HgKS [No. 12] by r²SCAN => volume 28.3 Å³ per atom